First-principles data

1. Mn2SnGe (P6/mmm): DFT-r2SCAN volume per atom 17 Å³/atom
2. YMo5 (P4/mmm): DFT-r2SCAN density 8.76 g/cm3, ΔE vs. competing phases 54 meV/atom, crystal binding energy relative to isolated atoms 5.33 eV atom⁻¹, D(EF) 0.73 per eV per atom